Calculated properties

Q: What does r²SCAN give for tetragonal Mg2PtCu in I-4m2?
A: The Pt-5d N(E_F) per eV per Pt atom is 0.17 and the Cu-3d N(E_F) per eV per Cu atom is 0.072.

Q: What does r2SCAN+rVV10 give for rhombohedral BaAg8Te6 in R-3?
A: The computed fundamental gap including spin–orbit effects is 0.00 eV.

Q: What does r²SCAN give for Na4CrO5 in I4?
A: The electron density-of-states effective mass is 33 m0, the effective density of states at the conduction band edge at 300 K is 4.7e+21 cm⁻³, the energy offset of the second conduction band from the first is 0.31 eV, the effective mass of holes is 19 m0, the density of states effective mass of holes is 20 m0 and the effective density of states in the valence band at 300 K is 2.3e+21 cm⁻³.

Task: estimate the r2SCAN+rVV10 shifted to the HSE06 gap result for triclinic Cs4Ga2Se5 in P-1.
Answer: 589 nm refractive index along an indicatrix axis inclined at 39° to b 2.13, refractive index for 589 nm light polarised at an angle of 26° to the a-axis 2.16 and n at 589 nm along the indicatrix axis 36° from the crystallographic c axis 2.25